{"formula": "Si: the Si(001) surface with 2 B, 1 P and 2 H added, and 2 Si removed, structure ce6961", "xc": "r2SCAN meta-GGA", "E − E_initial [eV]": -3.72}